DFT results

Fe<sub>2</sub>AsPTe<sub>6</sub>, freestanding sheet by PBE (remark: doubtful: the cell and its end members may not have kept one structure) → E<sub>mix</sub> (reference: FePTe<sub>3</sub> and FeAsTe<sub>3</sub> sheets of the same type) 2.307 meV/atom